First-principles data

| formula | space group | functional | minimum eigenvalue of the hole effective-mass tensor [m_0] | mh* along the heaviest direction [m_0] | energy separation between the VBM and the opposite-spin valence band edge [eV] | splitting between the top two valence bands at the VBM [eV] |
|---|---|---|---|---|---|---|
| ZnBe4Se4S | P21 | r2SCAN+rVV10 | 0.78 | 1.34 | 0.00 | 0.02 |
| CsGaSe2-mC16 | - | r2SCAN+rVV10 | 1.25 | 9.07 | 0.00 | 0.22 |
| Mg2HgZnSe4 | I-42m | r2SCAN+rVV10 | 0.87 | 1.02 | 0.00 | 0.00 |
| β-NaFeO2-type lithium selenogallate | - | r2SCAN+rVV10 | 0.44 | 2.04 | 0.00 | 0.11 |
| Mg2ZnO3 | Immm | r2SCAN | 0.87 | 9.11 | 0.00 | 0.67 |
| lithium hexafluorostannate (Li2SnF6) | P-31m | r2SCAN+rVV10 | 6.53 | 16.97 | 0.00 | 0.20 |